titanium nitride (TiN), +1.6% [111] uniaxial strain
functional: DFT-PBEsol
lattice constant a: 4.218 Å
density: 5.479 g/cm³
mean distance to the nearest neighbour: 2.109 Å
shortest distance from Ti to its first shell of neighbours: 2.109 Å
longest distance from Ti to its first shell of neighbours: 2.109 Å
mean transverse strain: -0.402 %
lab value: unstrained TiN (Fm-3m): density = 5.43 g/cm³ (theoretical density); unstrained TiN (cubic, Fm-3m): a = 4.24 Å (298 K)